compound; case; theory; remark; result
gaseous Se(SiH3); name: (silyl)selenium; ωB97M-V//ωB97X-D3(BJ); -; "energy of the relaxed cation relative to the cation at the neutral geometry -0.21 eV; energy change of the anion on relaxation from the neutral geometry -0.18 eV"
gaseous BF3(py); name: trifluoro(pyridine)boron; ωB97M-V//ωB97X-D3(BJ); -; "adiabatic minus vertical energy of the cation (relaxed cation is a loose complex of fragments) -0.75 eV; energy change of the anion on relaxation from the neutral geometry -0.32 eV"
gaseous TaF5(OMe2); name: (dimethyl ether)pentafluorotantalum; ωB97M-V//ωB97X-D3(BJ); -; adiabatic minus vertical energy of the cation (relaxed cation is a loose complex of fragments) -1.24 eV
gaseous RhCp(py); name: (cyclopentadienyl)(pyridine)rhodium; ωB97M-V//ωB97X-D3(BJ); -; E(cation, rearranged minimum) − E(cation, neutral geometry) -1.07 eV
gaseous Mn(CO)5; name: pentacarbonylmanganese; ωB97M-V//ωB97X-D3(BJ); -; "energy of the relaxed cation relative to the cation at the neutral geometry -0.40 eV; energy change of the anion on relaxation from the neutral geometry -0.48 eV"
gaseous InMe2(dmae); name: (2-dimethylaminoethoxo)dimethylindium; ωB97M-V//ωB97X-D3(BJ); -; energy of the relaxed cation relative to the cation at the neutral geometry -0.44 eV
gaseous Ir(C5Me5)(CO); name: carbonyl(pentamethylcyclopentadienyl)iridium; ωB97M-V//ωB97X-D3(BJ); a ground state's spin is unsure; "energy of the relaxed cation relative to the cation at the neutral geometry -0.26 eV; energy change of the anion on relaxation from the neutral geometry -0.21 eV"
gaseous ReO2(OMe); name: methoxodioxorhenium; ωB97M-V//ωB97X-D3(BJ); -; "energy of the relaxed cation relative to the cation at the neutral geometry -0.17 eV; energy change of the anion on relaxation from the neutral geometry -0.61 eV"
gaseous Ta(NtBu)(NEt2)2; name: (tert-butylimido)bis(diethylamido)tantalum; ωB97M-V//ωB97X-D3(BJ); -; "E(cation, rearranged minimum) − E(cation, neutral geometry) -0.55 eV; energy change of the anion on relaxation from the neutral geometry -0.06 eV"
gaseous Sn(SiCl3)Cl3; name: trichloro(trichlorosilyl)tin; ωB97M-V//ωB97X-D3(BJ); -; "energy of the relaxed cation relative to the cation at the neutral geometry -0.73 eV; energy change of the anion on relaxation from the neutral geometry -1.48 eV"
gaseous BCl3(NMe3); name: trichloro(trimethylamine)boron; ωB97M-V//ωB97X-D3(BJ); -; adiabatic minus vertical energy of the cation (relaxed cation is a loose complex of fragments) -1.17 eV
gaseous CrO2I2; name: diiododioxochromium; ωB97M-V//ωB97X-D3(BJ); spin-contaminated; E(cation, rearranged minimum) − E(cation, neutral geometry) -0.46 eV
gaseous CF3CF2CHF2; name: 1,1,1,2,2,3,3-heptafluoropropane; ωB97M-V//ωB97X-D3(BJ); -; energy of the relaxed cation relative to the cation at the neutral geometry -1.11 eV
gaseous NFBr; name: bromofluoronitrogen; ωB97M-V//ωB97X-D3(BJ); -; "energy of the relaxed cation relative to the cation at the neutral geometry -0.31 eV; energy change of the anion on relaxation from the neutral geometry (anion consists of weakly bound fragments) -0.56 eV"
gaseous AlCl2(NiPr2); name: dichloro(diisopropylamido)aluminium; ωB97M-V//ωB97X-D3(BJ); -; energy of the relaxed cation relative to the cation at the neutral geometry -0.60 eV
gaseous GaCl(NH2); name: amidochlorogallium; ωB97M-V//ωB97X-D3(BJ); -; "energy of the relaxed cation relative to the cation at the neutral geometry -1.33 eV; energy change of the anion on relaxation from the neutral geometry -0.59 eV"
gaseous [AlF3]2; name: aluminium trifluoride dimer; ωB97M-V//ωB97X-D3(BJ); -; "energy of the relaxed cation relative to the cation at the neutral geometry -1.33 eV; anion energy change on relaxation from the neutral geometry (with rearrangement) -1.01 eV"
gaseous c-C4F6; name: hexafluorocyclobutene; ωB97M-V//ωB97X-D3(BJ); -; energy of the relaxed cation relative to the cation at the neutral geometry -0.54 eV
gaseous 2-C5F8; name: octafluoro-2-pentyne; ωB97M-V//ωB97X-D3(BJ); -; energy of the relaxed cation relative to the cation at the neutral geometry -0.62 eV
gaseous FeH2(CO)4; name: tetracarbonyldihydridoiron; ωB97M-V//ωB97X-D3(BJ); a ground state's spin is unsure; E(cation, rearranged minimum) − E(cation, neutral geometry) -1.68 eV
gaseous GaHF; name: fluorohydridogallium; ωB97M-V//ωB97X-D3(BJ); -; "energy of the relaxed cation relative to the cation at the neutral geometry -1.18 eV; energy change of the anion on relaxation from the neutral geometry -0.36 eV"
gaseous CdH; name: cadmium monohydride; ωB97M-V//ωB97X-D3(BJ); -; "energy of the relaxed cation relative to the cation at the neutral geometry -0.06 eV; energy change of the anion on relaxation from the neutral geometry -0.09 eV"
gaseous [MgF2]2; name: magnesium difluoride dimer; ωB97M-V//ωB97X-D3(BJ); -; "energy of the relaxed cation relative to the cation at the neutral geometry -1.15 eV; anion energy change on relaxation from the neutral geometry (with rearrangement) -0.78 eV"
gaseous SiFBr3; name: tribromofluorosilane; ωB97M-V//ωB97X-D3(BJ); -; energy of the relaxed cation relative to the cation at the neutral geometry -0.46 eV
gaseous TaCl5(NCMe); name: (acetonitrile)pentachlorotantalum; ωB97M-V//ωB97X-D3(BJ); -; "energy of the relaxed cation relative to the cation at the neutral geometry -0.93 eV; energy change of the anion on relaxation from the neutral geometry -0.37 eV"
gaseous CO; name: carbon monoxide; ωB97M-V//ωB97X-D3(BJ); -; energy of the relaxed cation relative to the cation at the neutral geometry -0.02 eV
gaseous Ga(tBu)2; name: bis(tert-butyl)gallium; ωB97M-V//ωB97X-D3(BJ); -; "energy of the relaxed cation relative to the cation at the neutral geometry -0.89 eV; energy change of the anion on relaxation from the neutral geometry -0.35 eV"
gaseous ReS3; name: rhenium trisulfide; ωB97M-V//ωB97X-D3(BJ); spin-contaminated; energy of the relaxed cation relative to the cation at the neutral geometry -0.17 eV
gaseous HfCl3(NC4H8); name: trichloro(pyrrolidino)hafnium; ωB97M-V//ωB97X-D3(BJ); -; energy of the relaxed cation relative to the cation at the neutral geometry -0.72 eV
gaseous RuO2H; name: hydridodioxoruthenium; ωB97M-V//ωB97X-D3(BJ); -; "E(cation, rearranged minimum) − E(cation, neutral geometry) -2.07 eV; energy change of the anion on relaxation from the neutral geometry -0.26 eV"
gaseous GeMe2Cl2; name: dichlorodimethylgermane; ωB97M-V//ωB97X-D3(BJ); -; energy of the relaxed cation relative to the cation at the neutral geometry -0.53 eV
gaseous Mo(CO)2(NH3); name: amminedicarbonylmolybdenum; ωB97M-V//ωB97X-D3(BJ); a ground state's spin is unsure; "energy of the relaxed cation relative to the cation at the neutral geometry -0.45 eV; energy change of the anion on relaxation from the neutral geometry -0.04 eV"